Calculated properties

HSE06 gives LiZr₃O₅N (#156) a magnetization M of 0.00 μB/atom.
r2SCAN gives Ba₂ZnF₆ (#139) a magnetization M of 0.00 μB/atom.
r2SCAN predicts that TlLaF₄ (#123) has a magnetization M of 0.00 μB/atom.
r2SCAN+rVV10 gives HfSiTe4 (Cmc21) a magnetization M of 0.00 μB/atom.
r2SCAN+D4 gives Li₄Cu₂S₃ (#69) a magnetization M of 0.00 μB/atom.
r2SCAN predicts that MgReC2 (R-3m) has a magnetization M of 0.00 μB/atom.
r2SCAN predicts that Zr3CuAl5 (P-3m1) has a magnetization M of 0.00 μB/atom.
rev-vdW-DF2 gives I-Cu₂WSe₄ a magnetization M of 0.00 μB/atom.
r2SCAN gives Li₄Bi₂O₅ (#63) a magnetization M of 0.00 μB/atom.
HSE06 predicts that Na₂TiMoO₆ (#2) has a magnetization M of 0.00 μB/atom.
r2SCAN gives Li₃In₃W₂O₁₂ (#146) a magnetization M of 0.00 μB/atom.
r2SCAN predicts that LuNi₂B (#180) has a magnetization M of 0.00 μB/atom.
r2SCAN+rVV10 gives BiSn3Se4Br (Cm) a magnetization M of 0.00 μB/atom.
r2SCAN predicts that Sr3Ga2TiO8 (Pm) has a magnetization M of 0.00 μB/atom.
r2SCAN+rVV10 gives NaLi₃TiO₄ (#87) a magnetization M of 0.00 μB/atom.
r2SCAN predicts that Cs₂SnAs₂ (#72) has a magnetization M of 0.00 μB/atom.